DFT results

1. Cu (Fm-3m), Ir on Cu's site at the intrinsic stacking fault on (111): DFT-r2SCAN (remark: not checked against measurements) E_seg at the site nearest the fault plane, negative for binding 0.021 eV, segregation energy at the lowest-energy site near the fault (negative = bound) -0.014 eV
2. 4H-CSi, substitutional chromium impurity at the silicon site (CrSi), 4H polytype, charge +1, spin 1/2, on the hexagonal site of Si, about C1 symmetry, nucleus: C with 1 Cr at 1.89 Å and 3 Si at 1.90 to 1.92 Å, 1.89 Å from the atom with the most spin, mean of 3 alike: DD-PBE0 on HSE06 geometries isotropic ¹³C hyperfine coupling constant -22.9 MHz, anisotropic ¹³C HFC A_aniso (A∥ = A_iso + 2A_aniso) 2.04 MHz, integrated spin magnetization in the atom's Voronoi volume -0.041 electrons
3. the gas-phase reaction ZnCl(OAc) → ZnCl + OAc: a collision-limit estimate on ωB97M-V//PBE0-D3(BJ) (remark: not checked against measurements) log10(k∞,max/s⁻¹) at 200 °C -29.0, log10(k∞,max/s⁻¹) at 300 °C -20.7, log10(k∞,max/s⁻¹) at 400 °C -14.8
4. the gas-phase dissociation IrCl(CO)3 → Ir(CO)3 + Cl: r²SCAN-D4//ωB97X-D3(BJ) (remark: not checked against measurements) D_0 3.91 eV
5. gas-phase reaction AlH2(NEt2) → AlH2 + NEt2: ωB97M-V//PBE0-D3(BJ) (remark: not checked against measurements) DH_298 (bond dissociation enthalpy) 397.9 kJ/mol, free energy change ΔG for the reaction at 298 K, 1 bar 346 kJ/mol, free energy change ΔG for the reaction at 500 K, 1 bar 310 kJ/mol, free energy change ΔG for the reaction at 700 K, 1 bar 276 kJ/mol
6. bare Mo(110), reaction C3H7Si* → C3H7* + Si* at a full inhibitor layer of trichloro(propyl)silane (bound by Si(nPr)Cl3 → SiC3H7* + 3 Cl*; 2.0 per nm²), 1.54 nm² cell: RPBE//r²SCAN+rVV10 (remark: r2SCAN+rVV10 missed its lab check on layers' densities and losses; other bonds change too) ΔE‡ 2.24 eV
7. SiH3(NMe2) adsorbed on Si(111), with one H on each top Si atom, molecularly adsorbed at 0.87 per nm²: r²SCAN+rVV10 shortest adsorbate-surface H···H contact (non-bonded) 2.38 angstrom
8. amorphous Al2O3 with 7.2×10¹⁴ OH/cm², reaction O-H* + Ti(NMe2)4 → O-Ti(NMe2)3* + HNMe2 (Ti(NMe2)4 = tetrakis(dimethylamido)titanium), lateral cell area: 1.11 nm²: r²SCAN+rVV10 (remark: not checked against measurements; one patch of a glass that a learned potential made; other bonds change too; the gaseous product is hardly bound there; the slab has a lower form) final-state energy with products adsorbed, relative to reactants at infinite separation -1.53 eV
9. Si at the Σ7 (321)[-111] symmetric tilt grain boundary in fcc Rh, one solute atom per 0.81 nm²: DFT-r2SCAN (remark: this method missed its lab check) lowest segregation energy, referenced to a substitutional site in bulk Rh (negative values favour segregation) -0.86 eV
10. gas-phase reaction Si(CH3)3(N(CH3)2) + SiF(OH)(OSiH3)2 → Si(CH3)3(OSiF(OSiH3)2) + HN(CH3)2, second reactant: a molecular model of a silanol beside a fluoride; surface modeled: silica: transition-state theory with Eckart tunneling on ωB97M-V//ωB97X-D3(BJ) (remark: not checked against measurements) log10 k at 100 °C (high-pressure limit, k in cm³ molecule⁻¹ s⁻¹) -20.5, log10 k at 200 °C (high-pressure limit, k in cm³ molecule⁻¹ s⁻¹) -19.9, log10 k at 300 °C (high-pressure limit, k in cm³ molecule⁻¹ s⁻¹) -19.5, log10 k at 400 °C (high-pressure limit, k in cm³ molecule⁻¹ s⁻¹) -19.3
11. a free-standing (-111) film of 6 cation layers cut from monoclinic (P21/c) HfO2, bare, doped with 1 La for Hf and 1 interstitial H per 44 Å² cell, dopants in the middle layers: r²SCAN+rVV10 (remark: not checked against measurements) E_sol vs. La2O3 (hexagonal, consumed), H2O (consumed) and HfO2 (monoclinic, released) 0.984 eV per La, magnitude of the dopant-induced change in the vacuum potential step across the slab 0.63 eV
12. amorphous In-Ga-Zn oxide (In:Ga:Zn = 1:4:1), O atom (bonded to 3 Ga and 1 Zn at 1.94 to 2.31 Å), defect-free, quenched sample 1: LAK on r²SCAN geometries (remark: such values missed their lab check; a learned potential made the glass) NQCC C_Q for ¹⁷O 2.69 MHz
13. gaseous Nb(NEt2)2, name: bis(diethylamido)niobium: ωB97M-V//ωB97X-D3(BJ) 2S+1 (ground state) 4
14. amorphous SiO2 with 4.1×10¹⁴ OH/cm², MoO2Br2 adsorbed on a full inhibitor layer of acetic acid (bound by AcOH + OH* → C2H3O2* + H2O; 3.4 per nm²), lateral cell area: 1.45 nm²: transition-state theory on ωB97M-V//r²SCAN+rVV10 (remark: not checked against measurements; one patch of a glass that a learned potential made; the slab has a lower form; with estimated vibrations) Arrhenius desorption activation energy of the intact molecule at 400 °C 0.95 eV, log10 of the rate coefficient for molecular desorption in s⁻¹ at 250 °C 8.8, log10 of the rate coefficient for molecular desorption in s⁻¹ at 400 °C 10.8, log10 of the rate coefficient for molecular desorption in s⁻¹ at 550 °C 12.1
15. gaseous CHF2CHF2, name: 1,1,2,2-tetrafluoroethane: ωB97X-D3(BJ) bond length between C and F 1.355 angstrom, bond length between C and H 1.094 angstrom, C–C interatomic distance 1.528 angstrom
16. gaseous MoOS2, name: oxodisulfidomolybdenum: CCSD(T)//ωB97X-D3(BJ) (remark: not checked against measurements; spin-contaminated) vertical ionisation energy (VIE) 9.35 eV
17. bare ruthenium(0001), reaction Ru(dmbd)(CO)3 → Ru(dmbd)(CO)2* + CO* (Ru(dmbd)(CO)3 = tricarbonyl(2,3-dimethylbutadiene)ruthenium) at a full inhibitor layer of aniline (bound by aniline → C6H6N* + ½ H2; 1.9 per nm²), lateral cell area: 1.57 nm²: rev-vdW-DF2//r²SCAN+rVV10 (remark: not checked against measurements) final-state energy with products adsorbed, relative to reactants at infinite separation -3.71 eV
18. MoOCl4 adsorbed on Si-terminated hexagonal MoSi2(10-11): optB88-vdW//rev-vdW-DF2 (remark: the same calculation in rev-vdW-DF2 missed its lab check) adsorption energy E_ads (negative = bound) -3.27 eV, reaction energy to form it from solid molybdenum and gaseous HCl, H2O and H2 -4.42 eV
19. reaction Ta(N(CH3)2)2* + H* → Ta(N(CH3)2)* + HN(CH3)2* on Si-terminated TaSi2(10-12): rev-vdW-DF2 (remark: this method puts whole depositions too far uphill) surface reaction energy ΔE, each adsorbate in its own cell 0.39 eV
20. Ca3Ga4Ni4 (No. 217), geometry optimized at the r²SCAN level: PBEsol + Boltzmann transport with a constant mean free path (remark: the same calculation in r2SCAN missed its lab check) apparent charge-carrier density from the modulus of the mean Hall constant at 295 K 1.63 ×10²² cm⁻³, μH(295 K) per nm of mean free path 1.69 cm²/Vs
21. gas-phase reaction Al(CH3CH(CH3)O)Cl2 → Al(CH3CH(CH2)O)Cl + HCl: rev-vdW-DF2//PBE0-D3(BJ) (remark: not checked against measurements) reaction enthalpy ΔrH at T = 298 K 228.7 kJ/mol
22. the gas-phase dissociative ionization e⁻ + IrCp(CO)(py) → IrCp(py) + CO⁺ + 2 e⁻, py: pyridine: r²SCAN-D4//ωB97X-D3(BJ) (remark: not checked against measurements) minimum energy thermochemically required for the reaction at 0 K 15.46 eV
23. ordered Hf0.5Zr0.5O2 (No. 7), oxygen vacancy (VO), at an O site coordinated by 2 Hf and 2 Zr (mean distance 2.19 Å), magnetic moment 1 μB in charge state +1 and 0 μB in charge state 0, metastable configuration in charge state +1: DD-r²SCAN (remark: such values missed their lab check) emission FWHM at 0 K for electron capture in charge state +1 0.48 eV
24. 4H polytype of BiAlO3, stress-free, space group Cmc21: r²SCAN+rVV10 (remark: not checked against measurements; the 4H hexagonal cell's phonons weren't tested) mean bismuth–ligand distance 2.238 angstrom, CN_eff(Bi) 4.1, mean aluminum–ligand distance 1.844 angstrom, CN_eff(Al) 5
25. AsIn (No. 216), APB on (110), translated parallel to the fault from the ideal position, stretched 3% perpendicular to it at constant stress, mechanical work included: HSE06 on r²SCAN geometries (remark: not checked against measurements; the cell has little or no gap) fault energy per unit area 421 mJ/m²
26. electron-induced dipolar dissociation of gaseous HfCl3(NSi2H6) into Cl⁻ and rearranged HfCl2(NSi2H6)⁺: r²SCAN-D4//ωB97X-D3(BJ) (remark: not checked against measurements) minimum energy thermochemically required for the reaction at 0 K 8.01 eV
27. monoclinic Hf0.5Zr0.5O2, space group P21/c, doped with barium (9.38% of cation sites) and containing 4.69% compensating oxygen vacancies, 0 GPa, Zr15Hf14Ba3O61 quasirandom supercell, single configuration: DFT-PBEsol (remark: not checked against measurements) min(apc, bpc, cpc) 5.158 angstrom, intermediate pseudocubic lattice parameter 5.255 angstrom, long-axis lattice parameter of the pseudocubic cell 5.315 angstrom
28. short-circuited W(110)/Hf0.5Zr0.5O2(001)/W(110) capacitor with a polar Pca2_1 film, 8 cation planes thick, ordered alloy, bcc W strained to fit the film, abrupt single-domain model, polarization counted from cubic fluorite, with Ti in place of all the outermost cations at its top interface: LDA on r²SCAN+rVV10 geometries (remark: not checked against measurements; such voltages were far off in lab checks, mostly with the wrong sign) (φn^top − φn^bottom)/e at zero displacement field 0.08 V
29. Al_Hf in the Ru(0001)/a-HfO2/Ru(0001) stack, distance to the outermost electrode plane 8.5 Å, interface 1, in am-HfO2, coordination 7 O, sheet density 10.5×10¹³ cm⁻²: DFT-r2SCAN (remark: one site in one model; the defect moves or rebonds away from this site; includes a wider rearrangement of the stack; not checked against measurements) defect formation energy, Fermi level at that of the electrode, fcc Al and hcp Hf references 1.75 eV
30. F atom in an interstitial site at the Σ5 (310) symmetric tilt grain boundary with tilt axis [001] in fluorite CoSi2, 1 solute atom per 0.89 nm²: DFT-r2SCAN (remark: not checked against measurements) E_seg at the most stable site, relative to a bulk CoSi2 interstitial site (negative = bound) -2.69 eV
31. hydrolysis of the Ge-Ge bond in GeH(GeH3)F-GeH3 (a cluster model of germanium) in aqueous solution, associative route in pure H₂O, 3 explicit waters in addition to the reactants: ωB97M-V/SMD//B3LYP-D4 (remark: this method missed its lab check; no saddle was found, so a constrained structure stands in for it; in ωB97M-V/SMD it lies below a neighboring minimum, so is no barrier from that side) Gibbs free energy of the first transition state (Ge-O bond formation) relative to the separated reactants at 25 °C 19.2 kJ/mol
32. rock-salt MgO with 4 Ca for Mg in 16 formula units, one quasi-random cell, stress-free, space group P1, pseudocubic axes a ≤ b ≤ c: r²SCAN+rVV10 (remark: this method missed its lab check) soft-mode frequency (E ∥ a) 311 cm⁻¹, soft-mode frequency ωs in the b direction 162 cm⁻¹, polar soft-mode frequency ωSM along c 249 cm⁻¹, soft-mode fraction of the ionic dielectric constant along a 0.07, b-axis soft-mode contribution normalized to the b-axis ionic dielectric constant 0.21, soft-mode fraction of the ionic dielectric constant along c 0.21